Calculated properties

We ran r2SCAN+U shifted to the HSE06 gap on Li5CrBr4Cl4 (Cmmm) and found that its absorption threshold for vertical transitions at α = 1 μm⁻¹ is 3.54 eV, its theoretical E_onset − Eg is 0.24 eV, its absorption threshold for vertical transitions at α = 10 μm⁻¹ is 3.68 eV, its direct absorption coefficient at 589 nm is 0.00 per μm and its photovoltaic efficiency limit of a 0.5 μm film from direct optical transitions is 1.3 %. When MnFe3Te4 (Cm) is calculated with r2SCAN, the B/G is 1.75, the speed of longitudinal sound waves is 2.91 km s⁻¹, the shear-wave speed cs is 1.66 km s⁻¹, the vm is 1.84 km s⁻¹, the Debye temperature (ΘD) is 182 K and the minimum lattice thermal conductivity is 0.38 W/m·K. We ran r2SCAN on V5Ga4 (I4/mmm) and found that its ΔHf is -0.22 eV atom⁻¹. When NaRhCl4 (C2/c) is calculated with r2SCAN+rVV10 shifted to the HSE06 gap, the refractive index extrapolated to infinite wavelength is 1.97, the electronic dielectric constant is 3.90, the index of refraction at 589 nm is 2.05, the birefringence in the long-wavelength limit is 0.109, the Δn(589 nm) is 0.140 and the Abbe number (νd) is 15.